LDA predicts that VZrS2Se2 (P-3m1) (remark: doubtful: it includes the strain energy of another functional's geometry) has a heat of formation of -1.21 eV per atom.
PBEsol gives FeMn3Nb4 (Pmmm) a heat of formation of -0.13 eV per atom.
EAM (force field) predicts that Pd3Co7Fe2 (Cm) (remark: without LO-TO splitting) has a highest optical phonon frequency at Γ of 285 cm⁻¹.
r2SCAN predicts that ZrNi2As2 (I4/mmm) has a calculated bandgap of 0.00 eV.
PBEsol predicts that Cd3ZnTe4 (P-43m) has an average electron effective mass of 0.06 m₀.
In the lab, SiC (4H, P63mc) shows a hole mass of 1 m_e (density-of-states). In the lab, SiC (cubic, F-43m) shows a smallest direct gap of 6.0 eV (300 K). MN12-SX gives SiC (P3m1) a calculated lowest direct bandgap of 4.005 eV and a hole conductivity effective mass (directional harmonic mean) of 0.540 m₀.
PET-OMat-S (machine-learned potential) gives MnMo2Zr (F-43m) an arithmetic mean of the Voigt and Reuss shear moduli of 62.34 GPa, a VRH-averaged elastic modulus E of 167.3 GPa, an elastic stiffness c11 of 318.8 GPa, an elastic stiffness c12 of 105.7 GPa, an elastic stiffness c44 of 42.87 GPa and an isotropic Poisson ratio (VRH) of 0.342.
rMS-RPBEl gives AgPtSr2 (R3m) (remark: doubtful: it includes the strain energy of another functional's geometry) a heat of formation of -0.41 eV per atom.